Simulation summary

r2SCAN meta-GGA predicts that a (110) slab of Ti₃Pb₂O₈ in C2/m, No. 12 (film thickness 5.3 Å) has a valence band maximum below the vacuum level of 5.84 eV. r2SCAN meta-GGA predicts that a (001) slab of SnCdTlKTe₄ in I222, No. 23 (film thickness 12.7 Å) has a valence band maximum below the vacuum level of 5.69 eV.